Calculated properties

Within binary-encounter-Bethe (BEB) theory on G0W0 levels//ωB97X-D3(BJ), gaseous TaOBr (name: bromooxotantalum) (remark: not checked against measurements; a ground state's spin is unsure) is found to have a maximum total electron ionization cross section σ_max of 11.1 Å² and an electron energy E_max at peak ionization cross section of 67 eV. Within binary-encounter-Bethe (BEB) theory on G0W0 levels//ωB97X-D3(BJ), gaseous SnCl2(OtBu) (name: (tert-butoxo)dichlorotin) (remark: this method missed its lab check) is found to have a maximum total electron ionization cross section σ_max of 23.8 Å². gaseous AlH(NMe2)2 (name: bis(dimethylamido)hydridoaluminium) was studied in binary-encounter-Bethe (BEB) theory on Hartree-Fock orbitals with an ωB97M-V threshold (remark: this method missed its lab check), where its maximum total electron ionization cross section σ_max equals 18.7 Å². Within binary-encounter-Bethe (BEB) theory on G0W0 levels//ωB97X-D3(BJ), gaseous P(SH)2 (name: bis(sulfanyl)phosphorus) (remark: this method missed its lab check) is found to have a maximum total electron ionization cross section σ_max of 12.6 Å². gaseous GeMe3F (name: fluorotrimethylgermane) was studied in binary-encounter-Bethe (BEB) theory on G0W0 levels//ωB97X-D3(BJ) (remark: this method missed its lab check), where its maximum total electron ionization cross section σ_max equals 13.7 Å². gaseous Hdmap (name: 1-dimethylamino-2-propanol) was studied in binary-encounter-Bethe (BEB) theory on G0W0 levels//ωB97X-D3(BJ) (remark: this method missed its lab check), where its maximum total electron ionization cross section σ_max equals 18.7 Å². gaseous Zr(vinyl)(NMe2)3 (name: tris(dimethylamido)(vinyl)zirconium) was studied in binary-encounter-Bethe (BEB) theory on Hartree-Fock orbitals with an ωB97M-V threshold (remark: not checked against measurements), where its maximum total electron ionization cross section σ_max equals 33.0 Å² and its electron energy E_max at peak ionization cross section equals 74 eV. gaseous BBr3(NHMe2) (name: tribromo(dimethylamine)boron) was studied in binary-encounter-Bethe (BEB) theory on Hartree-Fock orbitals with an ωB97M-V threshold (remark: this method missed its lab check), where its maximum total electron ionization cross section σ_max equals 21.3 Å². Within binary-encounter-Bethe (BEB) theory on Hartree-Fock orbitals with an ωB97M-V threshold, gaseous P(SiMe3)Cl2 (name: dichloro(trimethylsilyl)phosphine) (remark: this method missed its lab check) is found to have a maximum total electron ionization cross section σ_max of 21.1 Å². Within binary-encounter-Bethe (BEB) theory on Hartree-Fock orbitals with an ωB97M-V threshold, gaseous GaH2(SiMe3) (name: dihydrido(trimethylsilyl)gallium) (remark: this method missed its lab check) is found to have a maximum total electron ionization cross section σ_max of 16.0 Å². gaseous OsO2F (name: fluorodioxoosmium) was studied in binary-encounter-Bethe (BEB) theory on G0W0 levels//ωB97X-D3(BJ) (remark: not checked against measurements), where its maximum total electron ionization cross section σ_max equals 8.85 Å² and its electron energy E_max at peak ionization cross section equals 96 eV. gaseous ZnEt(nPr) (name: ethyl(propyl)zinc) was studied in binary-encounter-Bethe (BEB) theory on G0W0 levels//ωB97X-D3(BJ) (remark: this method missed its lab check), where its maximum total electron ionization cross section σ_max equals 18.3 Å².